Computed values

bare In0.5Ga0.5As(110) slab, etch step *Ga + *AsH2 + HBr(g) → *Ga-Br + AsH3(g) (HBr turning AsH2 into AsH3, with its Br going to Ga; once the site has reacted with 2 HBr), simulation cell of 1.46 nm² by r2SCAN+rVV10 (remark: the alloy is an ordered stand-in) -> length of the new Ga-Br bond in the product 2.35 Å